DFT results

Compound  Space group  System  Method  Remark  Interstitial C–vacancy binding energy without zero-point correction (positive = attractive) [eV]  C–vacancy binding energy (relative to interstitial C, positive for attraction, with r2SCAN ZPE correction) [eV]
RuO2  P42/mnm  C trapped at a vacancy of O, C next to 3 Ru  RPBE on rescaled r2SCAN geometries  not checked against measurements; run without spin, though r2SCAN would give the crystal moments  2.70  2.76